Calculated properties

[LDA] Se (space group P3_121, trigonal), +2% (0001) biaxial strain, out-of-plane dimension fixed: strain energy per atom = 3.099 meV per atom, mean in-plane normal stress in the tension-positive convention = 1.164 GPa
[PET-OMAD-S (machine-learned potential)] PdWSi (space group Cm, monoclinic): cell volume per atom = 14 Å^3/atom
[MACE-MPA-0 (machine-learned potential)] ordered ZrSi0.5Ge0.5 (space group Pmmm, orthorhombic): lowest zone-centre optic mode frequency (negative when imaginary) = 78.25 cm^-1
[SevenNet-l3i5 (machine-learned potential)] ScAuSbCl (space group R3m, rhombohedral), under 1.5 GPa: cell volume per atom = 25 Å^3/atom